Calculated properties

At the TASK on r2SCAN geometries level, β-Ga2O3 (C2/m) with substitutional Cl_O at a concentration of 1.6×10²¹ cm⁻³ (2.78% of O sites) (dopants: neutral and periodic, site neighbors: 3 Ga (1 tetrahedral), lattice: undoped r2SCAN, site symmetry: m, SOC: off) (remark: not checked against measurements) shows a shift of the valence band maximum on doping, referenced to the host atomic cores of -0.004 eV, a valence-band-edge spectral weight after doping of 93 %, a Cl contribution to the valence band maximum of 2.5 %, a doping-induced conduction band edge shift (aligned at the host cores) of -0.055 eV, a remaining spectral weight at the bottom of the conduction band of 97 % and a fraction of the conduction band edge state on chlorine of 1.1 %.
At the LAK on r2SCAN geometries level, a Zn atom (bonded to 5 O; to 4 O without the defect; 3.03 Å from the defect) at interstitial H (charge -1; as H on metal; nearest metals Ga at 1.8 Å, In at 1.9 Å, Ga at 2.7 Å, Zn at 3.0 Å and In at 3.1 Å) in InGaZnO4 in the amorphous phase (remark: such values missed their lab check; a learned potential made the glass; usually not the lowest form at this charge) shows a C_Q(⁶⁷Zn) of -30.2 MHz.
At the rev-vdW-DF2 level, HfCl4 adsorbate on a clean RuAl(110) substrate (coverage 1.00 per nm², reacted: split into HfCl3 (on Al and Ru) and Cl (on Al and Ru), 1 Hf-Cl bond opened) (remark: the same calculation in r2SCAN+rVV10 missed its lab check; other products may be lower) shows a reactive chemisorption energy, gas-phase reference (negative = exothermic) of -2.37 eV.
According to r2SCAN+rVV10, a 5-layer stack of WSe2 in AbA CaC BcB AbA BaB stacking (stacking order: bottom → top, anions: uppercase) (remark: not checked against measurements) has a V_2 − V_1 (mean electrostatic potential at each layer's atoms, layers numbered from the bottom) of 54.5 mV, an interlayer charge transfer (electrons moving from layer 1 up to layer 2) of -1.48 ×10¹² cm⁻², a V_3 − V_2 (mean electrostatic potential at each layer's atoms, layers numbered from the bottom) of 48.9 mV, an interlayer charge transfer (electrons moving from layer 2 up to layer 3) of -1.44 ×10¹² cm⁻², a V_4 − V_3 (mean electrostatic potential at each layer's atoms, layers numbered from the bottom) of 47.8 mV and an interlayer charge transfer (electrons moving from layer 3 up to layer 4) of -1.44 ×10¹² cm⁻².
At the DFT-r2SCAN level, Ge in solid solution in orthorhombic TiSi2 (Fddd) (chemical potentials bounded by the elemental phases or spontaneous vacancy formation, competing compounds not considered) (remark: not checked against measurements) shows a Q_int (equilibrium, Ti-rich, from the most stable site) of 3.78 eV and a Q_int (equilibrium, Si-rich, from the most stable site) of 2.98 eV.
At the LC-ωPBE-D3(BJ)/SMD//B3LYP-D4 level, the reaction of OH⁻(aq) with the low-k SiOCH model cluster Si(CH3)(OH)2-OSi(OH)3 that cleaves the Si–O bond (explicit solvation by 3 further H2O, 1 mol dm⁻³ etchant, by an associative mechanism) (remark: this method missed its lab check) shows a ΔG_RC relative to isolated reactants (T = 25 °C) of -15.1 kJ mol⁻¹, a G_rel of the Si–O bond-forming, H-transfer transition state TS1 (25 °C, zero at separated reactants) of 43.1 kJ mol⁻¹, a Gibbs free energy of the intermediate (adduct) relative to the separated reactants at 25 °C of 25.1 kJ mol⁻¹, a ΔG‡(TS2) with respect to the separated reactants for Si–O bond scission at 25 °C of 41.8 kJ mol⁻¹ and a G(product complex) − G(separated reactants) at 25 °C of -2.5 kJ mol⁻¹.
At the rev-vdW-DF2//r2SCAN+rVV10 level, the hydroxylated (111) face of MgO with chlorine in place of 9.8 of the original 13.1 bridge-bonded OH groups per square nanometer (0.92 nm² supercell) (remark: a rebuilt layer, which a real surface needn't reach; this coverage is unstable against its neighbours, or a lower structure was missed) shows a vacuum level shift relative to the unmodified surface, referenced to the electrostatic potential deep in the slab of 4.12 eV.
According to PBEsol (partly with r2SCAN force constants) + T-matrix and Boltzmann transport, a magnesium substitutional on aluminum (Mg_Al) in sapphire (Al2O3) (charge state -1, free-carrier scattering neglected, directionally averaged) (remark: the same calculation in r2SCAN missed its lab check on dopants that give free carriers; the defect's scattering is probably a little low) has a lattice contribution to the thermal conductivity at 300 K with 1 × 10¹⁷ defects per cm³ of 36.5 W m⁻¹ K⁻¹, a lattice thermal conductivity κ_L (300 K, 1e18 defects/cm³) of 36.4 W m⁻¹ K⁻¹, a lattice thermal conductivity κ_l (300 K, 1e19 defects/cm³) of 36.3 W m⁻¹ K⁻¹, a lattice contribution to the thermal conductivity at 300 K with 1 × 10²⁰ defects per cm³ of 35.1 W m⁻¹ K⁻¹ and a κ_lat(300 K) at a defect concentration of 1×10²¹ cm⁻³ of 28.8 W m⁻¹ K⁻¹.
At the r2SCAN+rVV10 level, a supported Cu_6 cluster on (2×1) Si(100) with a non-alternating OH/H termination (one of each per dimer, OH on one side of the row only) (remark: this method missed its lab check; reactions weren't searched for, so a lower one may exist) shows an energy of the configuration with broken surface bonds relative to the lowest-energy intact one of -0.95 eV.
According to r2SCAN+rVV10//rev-vdW-DF2, Mo(NH)(CO) adsorbed on Mo/N-terminated β-Mo2N(001) (remark: the same calculation in rev-vdW-DF2 missed its lab check) has a reaction energy of formation from solid molybdenum and the gases CH4, H2O, NH3 and H2 of 1.49 eV.
At the rev-vdW-DF2 with spin-orbit coupling level, AbA-BcB-AbA-BcB-AbA-BcB-stacked 6-layer WS2 (stacking order: bottom → top, anions: uppercase) (remark: not checked against measurements) shows an E_VBM(Γ) − E_vac (top side) of -5.367 eV, a proportion of the valence-band-edge state localised in layer 1 from the bottom of 4 %, a proportion of the valence-band-edge state localised in layer 2 from the bottom of 18 %, a proportion of the valence-band-edge state localised in layer 3 from the bottom of 28 %, a proportion of the valence-band-edge state localised in layer 4 from the bottom of 31 % and a proportion of the valence-band-edge state localised in layer 5 from the bottom of 16 %.
At the r2SCAN-D4/SMD//B3LYP-D4 level, the aqueous cleavage of the Si-O bond of Si(OSiH3)2(CH3)-OSiH3 (a cluster model of a low-k organosilicate) by H2O2 (keeping its O-O bond) (3 further explicit waters, etchant at 1 mol/L, associative path) (remark: this method missed its lab check; the change with temperature is unreliable) shows a log10 of the reaction rate per bond in 1/s from the Eyring equation at 80 °C with 1 M etchant of -3.3.
According to r2SCAN+rVV10, the reaction N-SiH2(NEt2)* + N → N-SiH(NEt2)* + NH (hydrogen abstraction by a radical; following N-H* + SiH2(NEt2)2 → N-SiH2(NEt2)* + HNEt2; the grafted Si is bonded to one NH of the surface) on β-Si3N4(0001) terminated with 6.0 NH2 and 6.0 NH groups per nm² (cell area 1.50 nm²) has an E_HOMO − E_vac of the slab before the reaction step of -4.36 eV, a vacuum-aligned lowest empty level of the slab before the surface reaction of -0.60 eV and an outward dipole moment of the cell at the transition state relative to the unreacted surface of -0.03 e Å.
According to DD-RSH-CAM, a titanium substitutional on indium (Ti_In) in ZB InAs (remark: this method missed its lab check) has a highest stable charge state of 1 e and a minimum stable charge q_min of 0.00 e.
According to DD-RSH-CAM, an yttrium substitutional on carbon (Y_C) in 3C-SiC has a shortest Y–Si bond length, q = +4 of 2.48 Å, an off-centre displacement of the Y atom at charge +4 of 1.00 Å, a shortest Y–Si bond length, q = +3 of 2.46 Å, an off-centre displacement of the Y atom at charge +3 of 1.04 Å, a shortest Y–Si bond length, q = +2 of 2.46 Å and an off-centre displacement of the Y atom at charge +2 of 0.97 Å.
At the LAK on r2SCAN geometries level, an O atom (bonded to 1 In and 2 Zn; 3.26 Å from the defect) at an O vacancy (charge +2; the missing O was bonded to 1 In and 3 Zn; nearest metals Zn at 2.0 Å, Zn at 2.0 Å, Zn at 2.3 Å, In at 2.7 Å and In at 3.3 Å) in indium zinc oxide (amorphous, 2 In per 1 Zn) (remark: such values missed their lab check; a learned potential made the glass) shows a C_Q(¹⁷O) of 3.79 MHz.
At the B2GP-PLYP-D3(BJ)//ωB97X-D3(BJ) level, the gas-phase dissociative ionization e⁻ + InMe(AsH3) → InMe⁺ + AsH3 + 2 e⁻ (remark: not checked against measurements) shows a 0 K thermochemical limit for the reaction of 7.50 eV.
According to DFT-r2SCAN, Pca2₁ Hf0.5Zr0.5O2 with 3.12% Ce on the cation sites (stress-free, Zr16Hf15CeO64 SQS supercell, one configuration) has an a lattice parameter of 5.277 Å, a lattice constant b of 5.065 Å and a cell parameter c of 5.093 Å.
At the LAK on r2SCAN geometries level, an O atom (bonded to 1 In, 1 Ga and 1 Zn; 3.79 Å from the defect) at interstitial H (charge +1; as a hydroxyl; nearest metals Ga at 2.4 Å, Zn at 2.5 Å, Ga at 3.2 Å, In at 3.3 Å and In at 3.6 Å) in amorphous oxide with a metal composition of In:Ga:Zn = 1:1:2 (remark: such values missed their lab check; a learned potential made the glass) shows a C_Q(¹⁷O) of 3.63 MHz.
According to a collision-limit estimate on ωB97M(2)//PBE0-D3(BJ), the gas-phase reaction In(NMe2)2(OH) → In(NMe2)2 + OH (remark: not checked against measurements) has a log₁₀ of the upper-bound high-pressure-limit rate coefficient in s⁻¹ at 200 °C of -23.0, a log₁₀ of the upper-bound high-pressure-limit rate coefficient in s⁻¹ at 300 °C of -15.9 and a log₁₀ of the upper-bound high-pressure-limit rate coefficient in s⁻¹ at 400 °C of -10.9.
At the ωB97M(2)//PBE0-D3(BJ) level, the gas-phase reaction Si2Cl6 + H2O → SiCl3(OH) + SiHCl3 (remark: not checked against measurements) shows a molar enthalpy of reaction, Δ_rH_m, at 298 K of -113.3 kJ mol⁻¹.
At the DFT (LDA) level, polar orthorhombic (Pca21) HfO2 with Ca on 3.12% of the cation sites and compensating vacancies on 1.56% of the O sites ((001) film at +3% biaxial strain, one quasi-random Hf31CaO63 cell, uniform polarization reversal with oxygen crossing the cation planes, through Pbcm) (remark: not checked against measurements) shows an activation barrier for ferroelectric switching of 154.2 meV per formula unit, an energy difference between the reversed and initial states at fixed dopant positions of -0.1 meV per formula unit and a switched charge density along c divided by two (P_s) of 68.8 μC/cm².
According to rev-vdW-DF2, Se vacancy filled by OH in a freestanding 2H-MoSe2 monolayer (remark: such values missed their lab check) has an E(+1/0) - E_VBM of 0.98 eV, a donor ionization energy (+1/0) of 0.51 eV and a charge-state transition energy E(+1/0) on the absolute vacuum scale of -4.55 eV.
At the ωB97M-V//ωB97X-D3(BJ) level, gaseous SbH3 (name: antimony trihydride) (remark: the ion is at best metastable) shows a proportion of Sb 5p character in the extra electron's orbital in the optimised anion structure of 47 %, a proportion of H 1s character in the extra electron's orbital in the optimised anion structure of 38 %, a proportion of Sb 5s character in the extra electron's orbital in the optimised anion structure of 4 %, a fraction of the excess-electron orbital not spanned by the occupied free-atom shells at the anion equilibrium geometry of 10 % and an RMS radius of the excess-electron orbital in the relaxed anion of 2.3 Å.
According to optB88-vdW//r2SCAN+rVV10, the reaction MoCl5 → MoCl5* (between the inhibitors) at a full inhibitor layer of methanethiol (bound by MeSH → CH3S* + ½ H2; 6.2 per nm²) on clean TiN(100) (surface cell area 1.78 nm²) (remark: not checked against measurements; the top may be a constrained point on the way into the layer) has a transition-state energy relative to the separated reactants of -1.08 eV.
According to RPBE, F(ads) on bare Pt(111), atomic adsorption (surface coverage 0.94 /nm²) (remark: the same calculation in r2SCAN+rVV10 missed its lab check) has an adsorption energy (negative if bound) of -2.71 eV and an adsorption energy per half F2 molecule consumed, free F2 as reference of -1.73 eV.
At the PW6B95-D3(BJ)//ωB97X-D3(BJ) level, the gas-phase reaction Zr(N(CH3)2)4 + SiH(NH2)3 → ZrH(N(CH3)2)3 + Si(NH2)3(N(CH3)2) (second reactant: a molecular model of a hydride on nitride; surface modeled: silicon nitride) (remark: not checked against measurements; the saddle lies below the separated products; another of the model's groups binds in the highest saddle, which may lie too low) shows an enthalpy of activation at 298 K (singlet pathway, from separated reactants) of -50.7 kJ mol⁻¹.
At the ωB97M-V//ωB97X-D3(BJ) level, the GeI⁻ + Br dissociation channel of electron attachment to an isolated GeBrI molecule (remark: not checked against measurements) shows a 0 K thermochemical limit for the reaction of 1.81 eV.
At the RPBE on rescaled r2SCAN geometries level, a freestanding (100) thin film (t = 0.66 nm) of cubic Ta (Im-3m) (conduction along [011] at 300 K, 4 atomic planes thick) (remark: not checked against measurements) shows a conductance per unit width in the ballistic limit of 6.29 G₀/nm, a G_ballistic/A of 0.730 ×10¹⁵ S/m², a ballistic conductance per unit area normalised by its bulk value of 0.433 and an electrical conductivity normalized to the bulk value for the same constant relaxation time of 0.274.
At the r2SCAN+rVV10//rev-vdW-DF2 level, HCHO* on Si-terminated t-MoSi2(112) (remark: the same calculation in rev-vdW-DF2 missed its lab check on binding energies) shows a ΔG_ads (harmonic approximation, 200 °C, 10 Pa) of -0.68 eV, a ΔG_ads (harmonic approximation, 300 °C, 10 Pa) of -0.42 eV and a ΔG_ads (harmonic approximation, 400 °C, 10 Pa) of -0.16 eV.
According to B3LYP-D4/C-PCM, the third transition state in the aqueous cleavage of the Si-N bond of Si(NH2)2F-NH2 (a cluster model of silicon nitride) by H3PO4 (3 further explicit waters, etchant at 1 mol/L, associative path; at this point: Si-O forms) has a Si-N bond distance (bond to the leaving group) of 1.898 Å, an imaginary-mode frequency ν_i (magnitude) of 72 cm^-1, a d(Si–O) of the forming bond of 2.791 Å and a forming bond–leaving group bond angle of 71 °.
According to binary-encounter-Bethe (BEB) theory on Hartree-Fock orbitals with an ωB97M-V threshold, gaseous ReO2Me (name: methyldioxorhenium) (remark: not checked against measurements; Hartree-Fock's electronic state may differ from DFT's) has a total electron impact ionisation cross-section at 70 eV of 9.48 Å², a total electron impact ionisation cross-section at 100 eV of 9.57 Å², a total electron impact ionisation cross-section at 200 eV of 8.04 Å², a total electron impact ionisation cross-section at 500 eV of 4.94 Å² and a total electron impact ionisation cross-section at 1000 eV of 3.05 Å².